mBEEF run on orthorhombic SiSn (110) (No. 58), 9.8 Å film, hydrogen-capped finished: CBM depth below vacuum = 3.81 eV
r²SCAN+D4 run on CuAg2O (C2/m) (remark: doubtful: it includes the strain energy of another functional's geometry) finished: mixing enthalpy with respect to P3̄1m Ag₃O and P3̄1m Cu₃O = 14.33 meV per atom
HSE run on monoclinic Ti₅Co₆Ni (No. 12) finished: density of states within about 0.4 eV of the Fermi energy = 0.407 states/eV per atom
MS1 run on cubic double perovskite Sr₂AlTaO₆, Te_Ta defect, 1 in 4 finished: calculated maximum bandgap in the neighbourhood of the Fermi energy = 2.006 eV, calculated gap between the highest occupied and lowest unoccupied levels = 0.372 eV